Calculated properties

We ran HSE06@PBE on SnSi3 [P3] and found that its calculated minimum vertical band gap is 0.929 eV. When Na4Br3Cl [Pm-3m] (at 1.5 GPa) is calculated with GW (G0W0 from PBEsol), the calculated minimum vertical band gap is 7.124 eV.